Simulation summary

monoclinic hafnium oxide (#14), (Y_Hf + S_O) complex, ground-state configuration in each charge state; DFT-HSE06 (remark: not checked against measurements); lowest principal value of the force dipole tensor at defect charge q = +1, Fermi level at the top of the valence band (positive when it dilates the crystal): 14.6 eV; intermediate principal value of the force dipole tensor (elastic dipole, positive for dilation of the crystal) in the +1 charge state, E_F at the valence band top: 20.4 eV; largest elastic dipole eigenvalue at charge +1, Fermi energy at the valence-band maximum (positive if the lattice expands): 27.3 eV